* Sc2SO6 (P212121, No. 19): DFT (r2SCAN) theoretical minimum direct band gap 3.98 eV
* ZnInAsTe (R3m, No. 160): Boltzmann equation in r2SCAN+rVV10 Wigner coherence term as a fraction of the total lattice thermal conductivity at 300 K (r2SCAN, Boltzmann transport) 0.59 %, ratio of κ_L in the most conductive direction to that in the least conductive at 300 K (Boltzmann transport, r²SCAN) 1.25, smallest principal value of the lattice thermal conductivity tensor at 300 K from the Boltzmann transport equation with r²SCAN 10.54 W/m-K, mean relative phonon linewidth at 300 K (BTE, r2SCAN) 1.57 %, orientation-averaged phonon thermal conductivity at 300 K from r²SCAN Boltzmann transport calculations 12.31 W/m-K, average κ_lat (r2SCAN+vdW, 300 K, grain size 20 nm) 2.53 W/m-K
* Ba2HfIrO6 (Fm-3m): DFT (r2SCAN) rigidity modulus 91 GPa, Young's modulus 234 GPa
* AgAlTe2 (I-42d, No. 122), temperature: 300: hybrid DFT (HSE06) lattice thermal conductivity along the most conductive direction at 300 K from the Boltzmann transport equation with HSE06 2.01 W/m-K, HSE06-BTE average κ_lat at 300 K with no isotope scattering 1.98 W/m-K, four-phonon scattering rate normalized to the total rate for heat-carrying phonons at 300 K (BTE at the HSE06 level) 21.7 %, cutoff MFP giving half of the total lattice thermal conductivity at 300 K by the BTE with the HSE06 hybrid functional 88.6 nm, κ_ph(300 K) along a from HSE06 Boltzmann transport calculations 2.01 W/m-K, b-axis lattice thermal conductivity at 300 K (HSE06, phonon BTE) 2.01 W/m-K
* CsAuF4 (Immm, No. 71): PBE0 V/N 20 Å³ per atom
* PbMn2O6 (P-31m, No. 162): r2SCAN+U r2SCAN+U BTE phonon MFP at 50% thermal conductivity accumulation at 300 K 108.4 nm, Γ_4ph/Γ_total of heat-carrying phonons at 300 K (r2SCAN+U, BTE) 3.0 %
* Sr2GdCu3O7 (Pmmm, No. 47): r2SCAN+U incompressibility 136 GPa
* SrCa4O5 (C2/m, No. 12): DFT (r2SCAN) incompressibility 110 GPa
* YFe6Ga6 (Immm): phonons alone in PBEsol, with the spins held in order, at 300 K electronic mean free path ℓ (300 K, phonon scattering only) 7.3 nm, phonon contribution to the electrical resistivity at 300 K 24.38 uOhm cm
* (001)-oriented Ti2CuSi2 surface (C2/m, No. 12): DFT (r2SCAN) surface energy 2.0 J/m^2
* Cu2HgSnTe3Se (Cm, No. 8): Boltzmann equation in r2SCAN (remark: without scattering by electrons) ratio of κ_L in the most conductive direction to that in the least conductive at 300 K (Boltzmann transport, r²SCAN) 1.34, smallest principal value of the lattice thermal conductivity tensor at 300 K from the Boltzmann transport equation with r²SCAN 1.65 W/m-K, orientation-averaged phonon thermal conductivity at 300 K from r²SCAN Boltzmann transport calculations 2.02 W/m-K
* (110)-oriented Ta2Pd3Se8 surface (Pbam, No. 55): r2SCAN+rVV10 surface energy 0.3 J/m^2